DFT results

We ran PBEsol on Sc3Rb2CuO6 in C2/m, No. 12 (remark: doubtful: it relaxed to a cell whose proportions differ from the given one's by over 8%) and found that its formation energy is -2.53 eV per atom.